hexagonal ScFrSe2 (P6_3/mmc), (11-20) facet, 4.0-Å-thick slab by r²SCAN => electron affinity 2.19 eV
Hf3PtSe8 (C2/m), sheet, 1 layer by LDA => electron affinity 5.02 eV
monoclinic AuLiS2 (C2/m), (110) facet, 12.6-Å-thick slab by SCAN => electron affinity 4.72 eV
trigonal NaKPH (P3m1), (11-20) facet, 14.9-Å-thick slab by TM => electron affinity 1.92 eV
KCeSe4 (P4/nbm), (100) surface, 6.3 Å film by GGA-PBEsol => electron affinity 3.99 eV
arsenopyrite-type FeAsTe, (010) facet, 12.1-Å-thick slab by HSE => electron affinity 4.37 eV
HfTe5 (Cm), sheet, 3 layers by LDA (remark: doubtful) => electron affinity 4.71 eV
monoclinic Al2Ga3As3Sb2 (Cm), (010) facet, 4.1-Å-thick slab by r2SCAN+rVV10 => electron affinity 3.64 eV
cubic TlFrCl3 (Fm-3m), (110) facet, 11.7-Å-thick slab by HSE => electron affinity 4.68 eV
pyrite-type GeN2, (001) facet, 4.7-Å-thick slab by revTPSS => electron affinity 3.68 eV
alpha-PbO2-type SnO2 (Pbcn), (110) surface, 7.3 Å film by BEEF-vdW => electron affinity 6.00 eV; vs observed: SnO2 (P42/mnm): electron affinity 4.8 eV
2H-SnS2 (P-3m1), two-dimensional crystal, 2 monolayers by rev-vdW-DF2 => electron affinity 5.48 eV; vs observed: SnS2 (P-3m1): electron affinity 4.2 eV
AgIBr2 (C2/m), (100) surface, 11.0 Å film by PBEsol+D3(BJ) => electron affinity 5.29 eV
rhombohedral Sr2NH (R-3m), (11-20) facet, 13.2-Å-thick slab by PBEsol+D3 => electron affinity 0.38 eV
orthorhombic SnVS4 (Imma), (110) facet, 4.9-Å-thick slab by HSE (remark: doubtful) => electron affinity 5.43 eV
hexagonal InKO2 (P6_3/mmc), (11-20) facet, 5.0-Å-thick slab by r²SCAN => electron affinity 2.29 eV